DFT results

* β-hafnium nitride bromide: r2SCAN + SOC intrinsic σ/τ along the a axis at 900 K 2.5e-05 ×10¹⁸ per Ω m s, intrinsic c-axis conductivity normalised by the relaxation time τ at 900 K 1.1e-05 ×10¹⁸ per Ω m s
* Mo₃Se₈W (space group #187): r2SCAN + SOC (remark: The undoped crystal's own electrons and holes change the coefficient by 10 μV/K or more up to 10¹⁸ per cm³ at 900 K, and the second set's often at heavier doping and lower temperature too. Those values hang on the gap, and on giving electrons and holes the same relaxation time. r2SCAN usually makes a gap too narrow) ratio of electrical conductivity to relaxation time at 600 K without doping 0.00073 ×10¹⁸ per Ω m s, ratio of electrical conductivity to relaxation time at 900 K without doping 0.029 ×10¹⁸ per Ω m s